## adsorbate-free Ir(111), I atom (bonded to Ti, and to 2 Ir of the surface; one of 2 alike) of intact adsorbed TiI4, at a coverage of 0.98/nm²
r2SCAN on r2SCAN+rVV10 geometries results
remark: partly dissociated, with a bond stretched by over 18%; at best metastable, as a reacted form is lower
ground-state Bader charge of I: -0.15 e
Bader atomic charge q(I) in the core-hole final state, hole charge counted: 0.08 e
Bader electrons gained by the adsorbate upon core-hole creation (overestimates the charge transfer): 0.86
max–min spread in initial-state I 3d5/2 chemical shifts among like atoms: 0.12 eV